According to r2SCAN meta-GGA, HfTa3Ni2 (space group Fmm2) has an average net Bader charge per Hf atom of 1.26 e, an average net Bader charge per Ta atom of 0.45 e and an average net Bader charge per Ni atom of -1.30 e.